Calculations on the gas-phase reaction Zn(CH3)2 + HCl → Zn(CH3)Cl + CH4 with ωB97X-D3(BJ) yield a length of the reacting Zn–C bond in the first reactant of 1.94 Å, a Zn–C Mayer bond order in the first reactant (reacting bond) of 1.01, a net charge on the Zn atom in reactant 1 by Hirshfeld partitioning of 0.48 e, a second reactant's reacting H–Cl bond length of 1.28 Å and a Mayer bond order in reactant 2 of the H–Cl bond involved in the reaction of 0.99. Calculations on the reaction Ru(chd)(CO)3 → C9H7O3Ru* + H* (by C-H scission; Ru(chd)(CO)3 = tricarbonyl(1,3-cyclohexadiene)ruthenium) at a full inhibitor layer of acetylacetone (enol) (bound by Hacac → C5H7O2* + ½ H2; 2.5 per nm²), less one molecule per cell, on bare (0001) face of ruthenium (simulation cell cross-section 1.57 nm²) with rev-vdW-DF2//r2SCAN+rVV10 (remark: not checked against measurements) yield a transition-state energy referenced to the reactants at infinite separation of -1.41 eV, an activation barrier relative to the adsorbed state of 1.19 eV, a ΔETS, inhibited minus uninhibited surface, each at its best site of 0.99 eV and a ΔE_rxn (separated reactants → adsorbed products) of -2.10 eV.